First-principles data

crystal  space group  case  theory  result  lab value
UCoP$_2$  P4/nmm, #129  uniaxially strained by +3% along [001]  PBEsol  DOS near E$_F$ (about ±0.2 eV) 1.610 states/eV per atom; degree of spin polarisation around E$_F$ 55.83 %; maximum site-projected spin moment 1.427 μB; strain-induced change in total energy 3.543 meV atom⁻¹; uniaxial tensile stress (negative in compression) 2.809 GPa  -
TaCr$_5$  Cmmm, #65  at the lattice parameters of VCr$_5$  PBEsol  DOS near E$_F$ (about ±0.2 eV) 0.577 states/eV per atom  -
Hf4Pt3Ag  Pm  -  r2SCAN+rVV10  DOS near E$_F$ (about ±0.2 eV) 0.483 states/eV per atom  -
Ta$_3$VC$_4$  Pm-3m, #221  uniaxially strained by +0.8% along [001]  PBEsol  DOS near E$_F$ (about ±0.2 eV) 0.441 states/eV per atom; strain-induced change in total energy 1.041 meV atom⁻¹; uniaxial tensile stress (negative in compression) 4.688 GPa  -
LiAu2Al  Fm-3m  -  LDA  DOS near E$_F$ (about ±0.2 eV) 0.242 states/eV per atom; Fermi velocity averaged over the Fermi surface 12.96 10⁵ m/s  -
MnPtPdSn  F-43m  at 4 GPa  PBEsol  DOS near E$_F$ (about ±0.2 eV) 0.473 states/eV per atom; Fermi velocity averaged over the Fermi surface 6.313 10⁵ m/s; degree of spin polarisation around E$_F$ -20.35 %; maximum site-projected spin moment 3.771 μB  -
YFe$_3$Ni$_2$  P6/mmm, #191  -  PBEsol+SOC  DOS near E$_F$ (about ±0.2 eV) 1.094 states/eV per atom; maximum site-projected spin moment 2.202 μB; maximum on-site orbital magnetic moment (absolute value) 0.060 μB  -
L10 FeNi  P4/mmm, #123  uniaxially strained by +2.4% along [001]  r2SCAN  DOS near E$_F$ (about ±0.2 eV) 0.559 states/eV per atom; Fermi velocity averaged over the Fermi surface 5.364 10⁵ m/s; degree of spin polarisation around E$_F$ -50.79 %; maximum site-projected spin moment 2.842 μB  unstrained Fe0.5Ni0.5 (alloy, Fm-3m): ordered moment = 2.6 μB (for Fe, neutron diffraction and magnetometry)